DFT results

r2SCAN predicts that Al$_{2}$CuO$_{4}$ (space group I4$_{1}$/amd, #141) has a rms displacement along one axis at 0 K (Cu) of 0.046 Å, a rms displacement along one axis at 0 K (Al) of 0.043 Å and a rms displacement along one axis at 0 K (O) of 0.049 Å.
r2SCAN predicts that BaNd$_{2}$O$_{5}$Zn (space group I4/mcm, #140) has an electronic permittivity of 4.44, an ionic permittivity of 19.8, a refractive index of 2.11, a birefringence of 0.021, a reflectance below the gap of 0.127 and an electronic polarisability of 16.9 Å³ per formula unit.
r2SCAN predicts that Ca$_{2}$O$_{6}$VY (space group P2$_{1}$/c, #14) has a static dielectric constant of 96.3.
HSE06 + SOC gives electrons in the conduction band of InSTe (space group P2$_{1}$/c, #14) a Seebeck coefficient at 300 K (doping 1e+18 per cm³) of -402 μV/K, a Seebeck coefficient at 300 K (doping 1e+19 per cm³) of -211 μV/K and a Seebeck coefficient at 300 K (doping 1e+20 per cm³) of -75 μV/K.
r2SCAN gives YbPdH3 (space group Pm-3m) a highest phonon energy of 170 meV.
r2SCAN predicts that MgO$_{6}$Rh$_{2}$Sn (space group R3, #146) (600 K) has a frequency below which heat is carried in 100 nm grains (50%) of 95 cm-1 and a frequency below which heat is carried in 100 nm grains (90%) of 201 cm-1.
r2SCAN predicts that ullmannite-type PdSbTe has an electron phonon coupling lambda of 0.34, a three lowest branches share of lambda of 15 %, a superconducting temperature of 0.00 K, a superconducting temperature anisotropic of 0.00 K, a Sommerfeld coefficient with phonon enhancement of 4.0 mJ/(K² mol of formula units) and a states of both spins at Fermi level of 0.43 per eV per atom. Experimentally, PdSbTe (cobaltite type) has a superconducting temperature of 1.2 K (approximate).
r2SCAN predicts that NASICON-type O$_{12}$P$_{3}$Ti$_{2}$Tl has a rms displacement at 298 K (Tl, c) of 0.096 Å, a rms displacement at 298 K (Tl, perpendicular to c) of 0.186 Å, a rms displacement at 298 K (Ti, c) of 0.061 Å, a rms displacement at 298 K (Ti, perpendicular to c) of 0.068 Å, a rms displacement at 298 K (P, c) of 0.064 Å and a rms displacement at 298 K (P, perpendicular to c) of 0.067 Å.